DFT results

According to HSE06, Ga on the Al site adjacent to Ga on the Al site (GaAl–GaAl) in sapphire (Al2O3) (charge +1, spin 1/2, about C1 symmetry, nucleus: O with 3 Al at 1.85 to 2.01 Å and 1 Ga at 1.89 Å, 2.89 Å from the atom with the most spin) has an isotropic part of the ¹⁷O hyperfine tensor of -0.46 MHz, an anisotropic part b of the ¹⁷O hyperfine interaction (A∥ = a_iso + 2b) of -4.20 MHz, a ¹⁷O quadrupolar coupling constant CQ of -3.04 MHz, an EFG asymmetry (Vxx − Vyy)/Vzz of 0.88, an atomic spin population (Voronoi partitioning) of 0.021 electrons and a PAW-sphere p spin population of the atom of 0.020 electrons. At the HSE06 level, the Na interstitial adjacent to N on the O site (Na_{i}–N_{O}) in α-quartz SiO2 (space group No. 154) (charge -1, spin 1/2, about C1 symmetry, nucleus: O with 2 Si at 1.60 to 1.66 Å, 1.66 Å from the atom with the most spin) (remark: this charge is never the stable one) shows an isotropic part of the ¹⁷O hyperfine tensor of -30.8 MHz, an anisotropic part b of the ¹⁷O hyperfine interaction (A∥ = a_iso + 2b) of -4.15 MHz, a ¹⁷O quadrupolar coupling constant CQ of -5.42 MHz, an EFG asymmetry (Vxx − Vyy)/Vzz of 0.42, an atomic spin population (Voronoi partitioning) of 0.032 electrons and a l = 0 projected spin population in the atom's PAW sphere of 0.003 electrons.